Computed values

When an O atom (in C6H17HfN2O2; bonded to O and Hf) of the adsorbed product of the step O-Hf(NEtMe)3* + H2O2 → O-Hf(NEtMe)2(OOH)* + HNEtMe (earlier: Hf(NEtMe)4 binds at O-H and loses NEtMe as HNEtMe) on low-cristobalite SiO<sub>2</sub> (101) facet terminated by single silanols at 4.9/nm² (0.61 nm⁻² coverage) is calculated with r2SCAN ΔSCF on r2SCAN+rVV10 geometries (remark: not checked against measurements; the product may have lower forms), the initial-state part of the O 1s shift (relative to O bonded to H and O in gaseous H2O2) is -0.73 eV.